First-principles data

According to r2SCAN on HSE06 geometries, a Be–Be defect pair (Be_{Ga}–Be_{Ga}) in α-gallium(III) nitride (charge -1, spin 1/2, about Cs symmetry, nucleus: Ga with 4 N at 1.93 to 1.98 Å, 2.88 Å from the atom with the most spin) (remark: the isotropic part lacks core polarization; in a test radical the isotropic part was over 25% off the all-electron value) has a ⁶⁹Ga isotropic hyperfine coupling of -8.83 MHz and a Ga-69 dipolar hyperfine constant A_dip (A∥ = A_iso + 2A_dip) of 0.18 MHz.